Calculated properties

BiPbO₂F [P3m1, #156] | r2SCAN+rVV10 | formation energy: -1.69 eV per atom
PtPd₆Ti [P4/mmm, #123] | r²SCAN | formation energy: -0.36 eV per atom